Relaxed structures from a DFT study of interstitial B at the C core of the basal 90° Shockley partial in SiC (P63mc)

They can include metastable forms and reference structures, such as a clean host or a free molecule. Learned potentials proposed many of the starting structures, and made any amorphous part.

The defect in the dipole's cell (BC448Si448, charge +1), relaxed in r2SCAN:
897
Lattice="19.5304 -20.1947 -1.4829 17.7455 20.1947 1.5496 0 0 12.3107" pbc="T T T"
C 19.079 -17.974 -0.003
Si 20.882 -17.35 0.005
C 20.975 -15.457 0.015
C 15.683 -15.422 -0.001
Si 17.459 -14.8 0.008
Si 22.772 -14.835 0.022
C 17.497 -12.907 0.023
C 22.813 -12.929 0.036
Si 15.736 -12.27 0.019
Si 21.041 -12.292 0.032
Si 26.388 -12.331 0.05
C 10.428 -10.399 0.02
C 15.736 -10.392 0.031
C 21.052 -10.397 0.043
Si 13.964 -9.768 0.028
Si 19.274 -9.763 0.04
C 8.646 -7.927 0.006
C 13.944 -7.891 0.038
Si 10.416 -7.32 0.024
Si 15.702 -7.256 0.047
C 10.407 -5.46 0.033
C 31.798 -5.324 0.035
Si 6.898 -4.852 -0.013
Si 12.157 -4.813 0.049
Si 28.173 -4.588 0.037
C 6.923 -2.998 -0.037
C 33.71 -2.817 0.011
C 28.163 -2.608 0.005
Si 5.222 -2.28 -0.04
Si 31.948 -2.156 -0.009
C 26.398 -10.41 0.054
Si 24.619 -9.76 0.052
C 19.254 -7.867 0.052
C 24.615 -7.841 0.062
C 29.967 -7.836 0.052
Si 21.026 -7.237 0.059
Si 26.397 -7.191 0.065
C 15.656 -5.373 0.062
C 20.977 -5.344 0.075
C 26.382 -5.266 0.077
Si 17.405 -4.729 0.07
Si 22.744 -4.7 0.085
C 12.131 -2.941 0.068
C 17.303 -2.836 0.087
C 22.635 -2.803 0.111
Si 10.384 -2.405 0.057
Si 15.51 -2.22 0.087
Si 20.81 -2.19 0.1
Si 26.228 -2.084 0.123
C 10.278 -0.539 0.095
C 15.309 -0.334 0.109
C 20.602 -0.305 0.117
Si 13.489 0.276 0.128
Si 18.798 0.323 0.101
Si 24.053 0.372 0.176
C 25.842 -0.224 0.285
C 7.857 -0.512 1.223
C 29.606 -0.2 1.313
Si 31.391 0.389 1.437
Si 18.229 -17.332 1.536
C 18.32 -15.442 1.547
Si 14.83 -14.768 1.538
Si 7.765 -7.33 1.544
C 7.771 -5.473 1.53
C 4.369 -2.891 1.511
C 30.98 -2.765 1.541
Si 7.795 -2.37 1.472
Si 2.645 -2.225 1.506
Si 34.635 -2.191 1.549
Si 29.197 -2.061 1.505
C 2.786 -0.328 1.504
C 34.827 -0.294 1.522
Si 4.566 0.291 1.511
Si 36.631 0.33 1.545
C 4.883 2.179 1.495
C 31.577 2.277 1.511
Si 6.731 2.789 1.498
Si 33.352 2.886 1.528
Si 28.165 3.035 1.524
C 6.803 4.684 1.52
C 28.18 4.879 1.544
Si 29.948 5.464 1.544
C 8.636 7.203 1.549
C 12.205 9.768 1.548
Si 10.427 10.425 1.542
C 15.788 12.305 1.537
C 21.089 12.28 1.545
Si 17.571 12.925 1.538
Si 22.859 12.884 1.549
Si 12.233 12.965 1.532
C 17.618 14.817 1.524
C 22.879 14.752 1.537
Si 19.405 15.441 1.526
Si 14.082 15.478 1.515
C 19.502 17.338 1.511
Si 17.763 17.987 1.503
C 23.645 -15.474 1.566
Si 20.106 -14.815 1.556
C 25.485 -12.951 1.589
C 14.854 -12.887 1.555
C 20.149 -12.917 1.569
Si 13.091 -12.259 1.552
Si 18.382 -12.283 1.564
Si 23.71 -12.303 1.58
C 13.086 -10.393 1.563
C 18.389 -10.395 1.576
C 23.724 -10.398 1.588
Si 11.311 -9.785 1.559
Si 16.615 -9.762 1.573
Si 21.942 -9.762 1.585
Si 27.289 -9.763 1.596
C 11.299 -7.921 1.563
C 16.592 -7.874 1.584
C 21.93 -7.857 1.597
C 27.292 -7.831 1.601
Si 13.057 -7.287 1.578
Si 18.357 -7.245 1.592
Si 23.708 -7.22 1.603
Si 29.074 -7.185 1.59
C 13.025 -5.416 1.594
C 18.306 -5.357 1.607
C 23.669 -5.318 1.619
C 29.084 -5.246 1.578
Si 9.528 -4.86 1.57
Si 14.762 -4.749 1.602
Si 20.064 -4.718 1.616
Si 25.446 -4.657 1.624
Si 30.911 -4.67 1.57
C 9.529 -2.998 1.588
C 14.672 -2.857 1.622
C 19.954 -2.823 1.636
Si 12.887 -2.258 1.63
Si 18.148 -2.203 1.629
C 17.955 -0.316 1.641
Si 16.143 0.309 1.643
C 10.505 2.066 1.603
C 15.964 2.201 1.617
C 21.265 2.231 1.628
C 26.431 2.398 1.626
Si 12.314 2.756 1.605
Si 17.722 2.838 1.615
Si 22.995 2.885 1.63
C 12.242 4.66 1.581
C 17.63 4.726 1.596
C 22.932 4.767 1.603
Si 8.622 5.267 1.553
Si 14.029 5.325 1.584
Si 19.391 5.368 1.596
Si 24.669 5.444 1.591
C 13.995 7.233 1.568
C 19.347 7.259 1.579
C 24.649 7.311 1.577
C 29.954 7.331 1.561
Si 12.205 7.852 1.56
Si 17.563 7.878 1.573
Si 22.873 7.904 1.577
Si 28.181 7.939 1.563
C 17.549 9.768 1.558
C 22.858 9.775 1.565
Si 15.773 10.403 1.552
Si 21.085 10.397 1.56
Si 26.398 10.402 1.565
C 25.357 -2.753 1.658
Si 23.497 -2.163 1.654
C 12.615 -0.379 1.693
C 23.234 -0.281 1.701
Si 21.436 0.34 1.659
Si 10.721 0.173 1.751
Si 26.615 0.553 1.847
Si 7.338 0.214 2.832
Si 28.809 0.561 2.788
C 6.97 -2.978 3.029
Si 5.279 -2.256 3.032
C 5.492 -0.359 2.989
C 32.18 -0.264 3.007
Si 1.989 0.318 3.041
C 7.644 2.104 3.004
C 2.207 2.209 3.033
C 29.004 2.399 3.043
Si 4.025 2.827 3.038
Si 30.762 2.955 3.049
C 16.856 17.357 3.046
C 19.079 -17.971 3.077
Si 20.883 -17.345 3.089
C 20.974 -15.453 3.097
C 15.68 -15.42 3.077
Si 17.457 -14.798 3.086
Si 22.772 -14.833 3.107
C 17.496 -12.906 3.1
C 22.813 -12.929 3.118
Si 15.735 -12.27 3.097
Si 21.04 -12.291 3.112
Si 26.389 -12.329 3.133
C 10.429 -10.4 3.097
C 15.735 -10.392 3.108
C 21.052 -10.396 3.121
C 26.398 -10.409 3.134
Si 13.963 -9.769 3.105
Si 19.274 -9.763 3.118
Si 24.619 -9.76 3.131
C 8.646 -7.935 3.085
C 13.943 -7.893 3.115
C 19.255 -7.867 3.129
C 24.615 -7.841 3.14
C 29.966 -7.835 3.13
Si 10.415 -7.329 3.099
Si 15.701 -7.255 3.124
Si 21.026 -7.237 3.137
Si 26.396 -7.193 3.142
C 10.402 -5.474 3.108
C 15.654 -5.373 3.139
C 31.796 -5.322 3.113
Si 6.915 -4.846 3.06
Si 12.138 -4.804 3.131
Si 17.403 -4.728 3.147
Si 28.172 -4.594 3.113
C 33.702 -2.813 3.091
C 28.159 -2.614 3.079
Si 31.937 -2.158 3.071
Si 33.996 0.353 3.054
C 34.184 2.24 3.071
Si 9.534 2.665 3.114
Si 15.038 2.816 3.147
C 9.527 4.606 3.103
C 14.948 4.707 3.127
C 20.291 4.74 3.14
C 25.553 4.84 3.133
C 30.808 4.824 3.079
Si 5.921 5.332 3.061
Si 11.323 5.282 3.113
Si 16.721 5.353 3.129
Si 22.04 5.39 3.137
Si 27.305 5.48 3.092
C 11.312 7.208 3.1
C 16.677 7.25 3.113
C 22.003 7.273 3.119
C 27.299 7.338 3.101
Si 9.531 7.851 3.088
Si 14.888 7.868 3.106
Si 20.224 7.886 3.115
Si 25.524 7.928 3.111
C 9.535 9.776 3.081
C 14.88 9.768 3.091
C 20.207 9.768 3.101
C 25.514 9.787 3.105
Si 13.102 10.408 3.085
Si 18.435 10.401 3.094
Si 23.739 10.396 3.102
C 13.117 12.322 3.073
C 18.445 12.295 3.079
C 23.737 12.267 3.09
Si 14.908 12.938 3.073
Si 20.22 12.913 3.081
C 14.954 14.836 3.059
C 20.26 14.799 3.069
Si 22.037 15.411 3.073
Si 16.754 15.458 3.061
C 20.978 -5.344 3.152
C 26.381 -5.267 3.154
Si 22.745 -4.7 3.163
C 12.078 -2.921 3.157
C 17.298 -2.836 3.164
C 22.638 -2.803 3.19
Si 10.304 -2.386 3.181
Si 15.502 -2.217 3.163
Si 20.812 -2.19 3.177
Si 26.23 -2.096 3.197
C 15.289 -0.332 3.182
C 20.609 -0.304 3.195
Si 13.454 0.275 3.209
Si 18.804 0.324 3.175
Si 24.046 0.377 3.247
C 13.263 2.167 3.151
C 18.63 2.216 3.156
C 23.878 2.264 3.177
Si 20.374 2.856 3.161
Si 25.572 2.984 3.156
C 25.85 -0.226 3.349
C 9.883 -0.562 3.432
C 8.268 -0.548 4.199
C 29.512 -0.194 4.404
Si 7.877 -2.377 4.532
Si 4.7 0.288 4.543
Si 31.379 0.407 4.529
Si 18.227 -17.329 4.612
C 23.656 -15.483 4.645
C 18.317 -15.44 4.625
Si 14.83 -14.768 4.618
Si 20.103 -14.812 4.634
C 14.853 -12.888 4.633
C 20.147 -12.915 4.647
Si 13.091 -12.259 4.631
Si 18.381 -12.282 4.643
C 13.086 -10.394 4.641
Si 11.312 -9.787 4.637
C 11.299 -7.925 4.64
Si 7.763 -7.336 4.621
C 7.772 -5.481 4.607
Si 30.908 -4.669 4.648
C 4.401 -2.881 4.577
C 30.969 -2.757 4.619
Si 2.674 -2.221 4.576
Si 34.635 -2.19 4.626
Si 29.176 -2.079 4.59
C 2.873 -0.324 4.56
C 34.831 -0.293 4.596
Si 36.634 0.333 4.621
C 4.918 2.179 4.567
C 31.564 2.284 4.591
Si 6.768 2.763 4.56
Si 33.348 2.89 4.608
Si 28.173 3.03 4.599
C 6.818 4.668 4.594
C 28.18 4.872 4.623
Si 8.63 5.274 4.631
Si 29.949 5.463 4.622
C 8.638 7.207 4.627
C 13.998 7.237 4.646
C 29.954 7.329 4.639
Si 12.208 7.857 4.637
Si 17.564 7.88 4.649
Si 28.182 7.938 4.64
C 12.205 9.771 4.625
C 17.549 9.77 4.635
C 22.858 9.772 4.642
Si 10.427 10.426 4.619
Si 15.774 10.404 4.628
Si 21.087 10.398 4.637
Si 26.398 10.398 4.643
C 15.789 12.306 4.614
C 21.092 12.283 4.622
Si 17.572 12.926 4.615
Si 22.864 12.889 4.625
Si 12.233 12.966 4.609
C 17.62 14.818 4.603
C 22.89 14.762 4.612
Si 19.407 15.444 4.606
Si 14.079 15.479 4.594
C 19.505 17.339 4.596
Si 17.766 17.989 4.586
C 17.936 19.886 4.574
C 25.491 -12.966 4.669
Si 23.714 -12.309 4.66
C 18.388 -10.395 4.653
C 23.727 -10.401 4.667
Si 16.615 -9.762 4.65
Si 21.944 -9.763 4.663
Si 27.29 -9.761 4.674
C 16.592 -7.874 4.661
C 21.931 -7.858 4.674
C 27.292 -7.83 4.679
Si 13.055 -7.287 4.653
Si 18.357 -7.245 4.669
Si 23.708 -7.22 4.681
Si 29.074 -7.186 4.668
C 13.022 -5.416 4.667
C 18.306 -5.358 4.683
C 23.671 -5.318 4.697
C 29.083 -5.247 4.656
Si 9.537 -4.9 4.66
Si 14.76 -4.749 4.678
Si 20.065 -4.718 4.693
Si 25.448 -4.659 4.703
C 9.553 -3.072 4.703
C 14.667 -2.857 4.697
C 19.956 -2.824 4.711
C 25.365 -2.75 4.738
Si 12.879 -2.257 4.705
Si 18.15 -2.203 4.702
Si 23.502 -2.165 4.733
C 17.965 -0.316 4.708
Si 16.158 0.311 4.702
Si 21.444 0.341 4.738
C 10.524 2.082 4.681
C 15.969 2.204 4.685
C 21.27 2.231 4.705
C 26.44 2.389 4.704
Si 12.324 2.766 4.679
Si 17.725 2.841 4.688
Si 22.998 2.887 4.709
C 12.249 4.669 4.657
C 17.632 4.728 4.671
C 22.933 4.767 4.681
Si 14.033 5.329 4.66
Si 19.392 5.369 4.673
Si 24.671 5.443 4.67
C 19.347 7.26 4.656
C 24.65 7.31 4.654
Si 22.873 7.903 4.655
C 12.605 -0.375 4.766
C 23.254 -0.279 4.783
Si 10.715 0.183 4.877
Si 26.563 0.56 4.889
Si 7.515 0.214 5.903
C 5.616 -0.366 6.038
Si 28.887 0.572 5.959
C 19.081 -17.971 6.147
Si 6.929 -4.835 6.136
C 7.005 -2.958 6.097
Si 5.315 -2.258 6.1
Si 31.939 -2.156 6.148
C 32.19 -0.262 6.073
Si 2.027 0.318 6.089
Si 33.999 0.353 6.123
C 7.708 2.099 6.074
C 2.228 2.208 6.106
C 34.182 2.241 6.146
C 28.995 2.4 6.135
Si 4.058 2.816 6.113
Si 30.766 2.959 6.141
Si 5.939 5.305 6.144
Si 14.909 12.939 6.15
C 14.955 14.837 6.136
C 20.27 14.802 6.145
Si 22.05 15.419 6.145
Si 16.754 15.459 6.138
C 16.855 17.357 6.124
Si 20.885 -17.347 6.155
C 20.975 -15.454 6.17
C 15.681 -15.42 6.155
Si 17.457 -14.797 6.164
Si 22.772 -14.836 6.179
C 17.495 -12.906 6.178
C 22.812 -12.931 6.193
Si 15.735 -12.27 6.175
Si 21.041 -12.292 6.188
Si 26.392 -12.328 6.208
C 10.429 -10.399 6.176
C 15.735 -10.392 6.186
C 21.053 -10.397 6.199
C 26.399 -10.409 6.211
Si 13.963 -9.769 6.183
Si 19.274 -9.763 6.195
Si 24.62 -9.76 6.208
C 8.645 -7.934 6.166
C 13.942 -7.891 6.192
C 19.255 -7.867 6.206
C 24.615 -7.841 6.218
C 29.966 -7.834 6.208
Si 10.419 -7.339 6.184
Si 15.701 -7.256 6.2
Si 21.027 -7.238 6.214
Si 26.397 -7.193 6.221
C 10.412 -5.492 6.198
C 15.655 -5.374 6.214
C 20.978 -5.344 6.229
C 26.382 -5.268 6.232
C 31.796 -5.321 6.189
Si 12.147 -4.813 6.211
Si 17.405 -4.73 6.223
Si 22.745 -4.701 6.24
Si 28.175 -4.599 6.195
C 12.104 -2.934 6.239
C 17.304 -2.838 6.237
C 33.702 -2.814 6.167
C 28.167 -2.623 6.165
Si 15.513 -2.219 6.232
C 15.329 -0.332 6.237
Si 13.522 0.284 6.245
Si 18.807 0.324 6.248
C 13.291 2.177 6.216
C 18.63 2.216 6.232
Si 9.581 2.695 6.189
Si 15.055 2.825 6.218
Si 20.375 2.856 6.238
C 9.543 4.625 6.181
C 14.958 4.715 6.202
C 20.291 4.741 6.216
C 25.556 4.838 6.209
C 30.805 4.824 6.16
Si 11.336 5.297 6.19
Si 16.727 5.357 6.205
Si 22.04 5.389 6.216
Si 27.306 5.481 6.172
C 11.317 7.218 6.178
C 16.681 7.254 6.19
C 22.004 7.273 6.197
C 27.299 7.338 6.178
Si 9.534 7.855 6.167
Si 14.892 7.873 6.182
Si 20.225 7.887 6.193
Si 25.524 7.927 6.189
C 9.536 9.779 6.159
C 14.882 9.771 6.168
C 20.208 9.769 6.178
C 25.514 9.786 6.184
Si 13.103 10.411 6.162
Si 18.436 10.402 6.172
Si 23.738 10.394 6.179
C 13.117 12.324 6.15
C 18.449 12.297 6.157
C 23.737 12.265 6.166
Si 20.225 12.915 6.158
C 22.639 -2.804 6.265
Si 10.341 -2.405 6.264
Si 20.814 -2.192 6.253
Si 26.252 -2.102 6.279
C 20.613 -0.305 6.268
Si 24.072 0.387 6.328
C 23.884 2.266 6.255
Si 25.58 2.982 6.255
C 25.938 -0.218 6.44
C 9.972 -0.575 6.525
C 8.425 -0.543 7.291
C 29.602 -0.201 7.491
C 4.399 -2.903 7.63
Si 7.9 -2.352 7.613
Si 2.679 -2.227 7.64
C 2.886 -0.331 7.613
Si 4.748 0.284 7.586
Si 31.404 0.395 7.611
C 4.963 2.161 7.647
C 17.96 19.887 7.637
Si 18.231 -17.332 7.686
C 23.655 -15.486 7.711
C 18.32 -15.442 7.701
Si 14.831 -14.767 7.697
Si 20.105 -14.815 7.709
C 25.489 -12.963 7.738
C 14.855 -12.887 7.711
C 20.148 -12.917 7.723
Si 13.092 -12.259 7.709
Si 18.382 -12.283 7.72
Si 23.714 -12.308 7.733
C 13.087 -10.395 7.719
C 18.389 -10.395 7.731
C 23.726 -10.401 7.743
Si 11.313 -9.789 7.718
Si 16.615 -9.762 7.728
Si 21.944 -9.763 7.741
C 11.302 -7.927 7.724
C 16.593 -7.874 7.738
Si 7.763 -7.328 7.7
Si 13.058 -7.287 7.734
Si 18.358 -7.245 7.746
Si 29.075 -7.185 7.747
C 7.774 -5.468 7.689
C 13.028 -5.415 7.749
C 29.085 -5.247 7.737
Si 9.544 -4.896 7.74
Si 30.913 -4.671 7.727
C 30.981 -2.764 7.699
Si 34.638 -2.19 7.699
Si 29.198 -2.072 7.67
C 34.835 -0.293 7.663
Si 36.638 0.332 7.682
C 10.592 2.112 7.736
C 31.573 2.28 7.67
Si 6.842 2.693 7.657
Si 12.365 2.794 7.747
Si 33.351 2.89 7.687
Si 28.164 3.038 7.702
C 6.843 4.63 7.682
C 12.271 4.689 7.733
C 17.634 4.729 7.749
C 28.18 4.88 7.702
Si 8.642 5.277 7.709
Si 14.047 5.341 7.737
Si 24.671 5.442 7.749
Si 29.948 5.465 7.705
C 8.64 7.21 7.705
C 14.005 7.245 7.723
C 19.348 7.261 7.734
C 24.65 7.31 7.731
C 29.954 7.331 7.718
Si 12.214 7.864 7.714
Si 17.566 7.881 7.727
Si 22.874 7.903 7.733
Si 28.182 7.939 7.719
C 12.207 9.776 7.702
C 17.55 9.771 7.712
C 22.858 9.773 7.721
Si 10.428 10.428 7.698
Si 15.774 10.405 7.706
Si 21.088 10.4 7.715
Si 26.397 10.398 7.723
C 15.79 12.307 7.691
C 21.095 12.285 7.7
Si 17.574 12.927 7.692
Si 22.868 12.891 7.7
Si 12.233 12.966 7.687
C 17.623 14.819 7.678
C 22.902 14.765 7.684
Si 19.412 15.444 7.678
Si 14.079 15.479 7.671
C 19.515 17.34 7.661
Si 17.775 17.989 7.656
Si 27.291 -9.761 7.751
C 21.931 -7.858 7.752
C 27.293 -7.83 7.757
Si 23.709 -7.22 7.759
C 18.308 -5.358 7.76
C 23.671 -5.317 7.774
Si 14.768 -4.752 7.756
Si 20.066 -4.719 7.77
Si 25.448 -4.656 7.78
C 9.564 -3.072 7.78
C 14.69 -2.862 7.773
C 19.959 -2.825 7.787
C 25.366 -2.748 7.811
Si 12.916 -2.258 7.773
Si 18.155 -2.204 7.778
Si 23.505 -2.166 7.808
C 12.749 -0.369 7.789
C 17.972 -0.317 7.783
Si 10.96 0.216 7.846
Si 16.17 0.311 7.775
Si 21.447 0.341 7.81
C 15.971 2.205 7.764
C 21.269 2.23 7.781
C 26.436 2.396 7.796
Si 17.727 2.841 7.767
Si 22.999 2.884 7.791
C 22.933 4.766 7.758
Si 19.393 5.37 7.751
C 23.264 -0.281 7.851
Si 26.641 0.558 8.055
Si 28.832 0.561 9.001
Si 2.004 0.312 9.144
C 19.083 -17.975 9.223
Si 20.885 -17.353 9.229
C 20.976 -15.459 9.245
C 15.684 -15.421 9.232
Si 17.459 -14.8 9.242
C 8.647 -7.93 9.242
Si 6.925 -4.813 9.213
C 6.99 -2.905 9.178
C 33.71 -2.817 9.243
C 28.165 -2.607 9.241
Si 5.245 -2.308 9.19
Si 31.949 -2.157 9.227
C 5.261 -0.472 9.17
C 32.214 -0.265 9.154
Si 8.423 0.185 9.184
Si 34.011 0.35 9.2
C 7.848 2.06 9.191
C 2.222 2.203 9.169
C 34.189 2.24 9.223
C 29.009 2.405 9.212
Si 4.05 2.81 9.17
Si 30.766 2.956 9.219
C 30.81 4.826 9.238
Si 5.936 5.309 9.203
Si 9.536 7.855 9.245
C 9.537 9.779 9.238
C 14.882 9.772 9.247
Si 13.103 10.411 9.241
Si 18.436 10.402 9.25
C 13.117 12.324 9.228
C 18.448 12.296 9.234
C 23.737 12.27 9.245
Si 14.909 12.939 9.227
Si 20.224 12.914 9.235
C 14.956 14.836 9.212
C 20.269 14.798 9.219
Si 22.048 15.41 9.212
Si 16.756 15.458 9.212
C 16.858 17.356 9.193
Si 22.773 -14.838 9.25
C 17.497 -12.907 9.256
C 22.813 -12.932 9.267
Si 15.736 -12.27 9.253
Si 21.041 -12.293 9.265
Si 26.39 -12.33 9.281
C 10.429 -10.398 9.255
C 15.737 -10.392 9.264
C 21.053 -10.397 9.276
C 26.399 -10.41 9.287
Si 13.965 -9.77 9.261
Si 19.274 -9.763 9.273
Si 24.62 -9.76 9.285
C 13.946 -7.894 9.27
C 19.255 -7.867 9.284
C 24.616 -7.841 9.296
C 29.967 -7.835 9.287
Si 10.42 -7.332 9.264
Si 15.703 -7.257 9.278
Si 21.027 -7.237 9.292
Si 26.397 -7.191 9.298
C 10.414 -5.482 9.278
C 15.66 -5.376 9.292
C 20.978 -5.344 9.307
C 26.382 -5.265 9.31
C 31.799 -5.324 9.268
Si 12.146 -4.798 9.286
Si 17.409 -4.73 9.301
Si 22.745 -4.7 9.317
Si 28.174 -4.59 9.273
C 12.102 -2.911 9.309
C 17.313 -2.839 9.315
C 22.639 -2.802 9.341
Si 10.341 -2.33 9.302
Si 15.527 -2.22 9.311
Si 20.813 -2.191 9.331
C 15.352 -0.333 9.319
C 20.612 -0.305 9.344
Si 13.56 0.287 9.325
Si 18.804 0.323 9.328
C 13.292 2.179 9.302
C 18.628 2.215 9.311
C 23.877 2.262 9.335
Si 9.653 2.741 9.263
Si 15.057 2.827 9.301
Si 20.374 2.854 9.316
Si 25.572 2.983 9.33
C 9.571 4.649 9.255
C 14.96 4.717 9.283
C 20.29 4.74 9.294
C 25.551 4.842 9.289
Si 11.354 5.313 9.267
Si 16.729 5.358 9.284
Si 22.04 5.389 9.294
Si 27.303 5.483 9.252
C 11.324 7.227 9.255
C 16.682 7.254 9.268
C 22.003 7.273 9.275
C 27.298 7.341 9.256
Si 14.894 7.875 9.262
Si 20.225 7.888 9.271
Si 25.523 7.928 9.268
C 20.208 9.77 9.256
C 25.512 9.787 9.262
Si 23.738 10.398 9.258
Si 26.231 -2.084 9.36
C 10.205 -0.439 9.361
Si 24.062 0.372 9.417
C 25.851 -0.224 9.527
C 29.613 -0.197 10.556
C 4.364 -2.917 10.734
Si 2.644 -2.233 10.722
Si 29.2 -2.058 10.743
C 2.772 -0.334 10.698
C 34.842 -0.295 10.744
Si 4.558 0.286 10.684
Si 31.399 0.389 10.679
C 4.919 2.16 10.703
C 31.579 2.277 10.746
Si 6.8 2.729 10.692
C 6.826 4.649 10.731
Si 14.082 15.478 10.748
C 19.511 17.336 10.729
Si 17.771 17.988 10.726
C 17.945 19.885 10.698
Si 18.232 -17.334 10.764
C 23.65 -15.482 10.788
C 18.322 -15.443 10.779
Si 14.831 -14.769 10.772
Si 20.106 -14.817 10.786
C 25.487 -12.96 10.813
C 14.855 -12.888 10.788
C 20.149 -12.918 10.801
Si 13.092 -12.258 10.786
Si 18.383 -12.283 10.797
Si 23.712 -12.307 10.809
C 13.087 -10.394 10.797
C 18.389 -10.395 10.809
C 23.725 -10.4 10.82
Si 11.313 -9.786 10.796
Si 16.616 -9.762 10.806
Si 21.943 -9.763 10.818
Si 27.29 -9.762 10.829
C 11.302 -7.923 10.802
C 16.593 -7.874 10.817
C 21.93 -7.858 10.83
C 27.293 -7.83 10.834
Si 7.764 -7.321 10.774
Si 13.059 -7.287 10.808
Si 18.358 -7.245 10.825
Si 23.708 -7.22 10.836
Si 29.074 -7.184 10.824
C 7.771 -5.458 10.763
C 13.032 -5.416 10.819
C 18.307 -5.357 10.84
C 29.085 -5.245 10.813
Si 9.534 -4.858 10.8
Si 14.771 -4.752 10.832
Si 20.065 -4.718 10.849
Si 30.913 -4.669 10.804
C 9.532 -3.002 10.824
C 14.696 -2.862 10.847
C 30.983 -2.764 10.775
Si 7.798 -2.362 10.771
Si 12.925 -2.256 10.844
Si 34.641 -2.191 10.778
Si 36.642 0.329 10.761
C 10.576 2.102 10.837
C 15.966 2.202 10.849
Si 12.355 2.788 10.842
Si 17.724 2.839 10.848
Si 33.353 2.886 10.764
Si 28.165 3.034 10.768
C 12.265 4.683 10.814
C 17.632 4.727 10.829
C 22.931 4.766 10.836
C 28.18 4.879 10.779
Si 8.635 5.271 10.781
Si 14.044 5.337 10.819
Si 19.392 5.368 10.829
Si 24.668 5.445 10.826
Si 29.948 5.464 10.78
C 8.639 7.205 10.782
C 14.003 7.242 10.802
C 19.348 7.26 10.812
C 24.648 7.312 10.81
C 29.954 7.332 10.795
Si 12.211 7.86 10.796
Si 17.565 7.88 10.806
Si 22.873 7.905 10.811
Si 28.182 7.939 10.797
C 12.207 9.773 10.783
C 17.549 9.769 10.791
C 22.858 9.775 10.798
Si 10.428 10.427 10.777
Si 15.774 10.404 10.785
Si 21.088 10.401 10.793
Si 26.397 10.4 10.8
C 15.789 12.306 10.769
C 21.095 12.287 10.778
Si 17.572 12.926 10.77
Si 22.868 12.898 10.779
Si 12.234 12.965 10.766
C 17.621 14.817 10.754
C 22.898 14.777 10.765
Si 19.409 15.44 10.753
C 23.669 -5.317 10.852
Si 25.446 -4.655 10.859
C 19.958 -2.823 10.867
C 25.358 -2.752 10.892
Si 18.152 -2.204 10.86
Si 23.498 -2.162 10.888
C 7.907 -0.507 10.879
C 12.758 -0.368 10.864
C 17.964 -0.317 10.871
C 23.234 -0.281 10.936
Si 10.968 0.214 10.871
Si 16.156 0.309 10.871
Si 21.437 0.339 10.894
C 21.263 2.23 10.861
C 26.433 2.395 10.867
Si 22.994 2.883 10.866
Si 26.626 0.55 11.108
Si 28.823 0.554 12.051
C 5.233 -0.378 12.246
C 32.214 -0.266 12.23
Si 6.919 0.288 12.181
B 8.806 -0.454 12.262
Si 1.979 0.313 12.258
Si 34.01 0.349 12.278
C 7.58 2.108 12.272
C 2.212 2.202 12.254
C 34.191 2.238 12.301
C 29.006 2.4 12.283
Si 9.541 2.646 12.343
Si 4.035 2.817 12.253
Si 30.764 2.953 12.289
C 9.521 4.594 12.333
C 30.81 4.824 12.314
Si 5.929 5.315 12.277
Si 11.324 5.28 12.345
Si 27.302 5.482 12.326
C 11.311 7.207 12.332
C 16.679 7.251 12.347
C 27.297 7.34 12.334
Si 9.531 7.851 12.322
Si 14.891 7.87 12.341
Si 20.224 7.887 12.348
Si 25.523 7.929 12.345
C 9.535 9.776 12.315
C 14.881 9.769 12.326
C 20.207 9.769 12.333
C 25.513 9.789 12.339
Si 13.103 10.409 12.32
Si 18.434 10.401 12.328
Si 23.739 10.399 12.335
C 13.118 12.322 12.307
C 18.445 12.294 12.312
C 23.738 12.273 12.322
Si 14.909 12.938 12.305
Si 20.219 12.911 12.314
C 14.956 14.835 12.29
C 20.258 14.794 12.299
Si 22.034 15.4 12.305
Si 16.756 15.458 12.29
C 16.861 17.356 12.272
C 13.276 2.169 12.392
C 18.626 2.215 12.392
C 23.875 2.263 12.411
Si 15.046 2.818 12.385
Si 20.371 2.855 12.395
Si 25.57 2.983 12.397
C 14.953 4.709 12.362
C 20.289 4.74 12.373
C 25.55 4.842 12.365
Si 16.724 5.354 12.364
Si 22.039 5.389 12.371
C 22.003 7.274 12.352
C 17.929 19.884 13.797
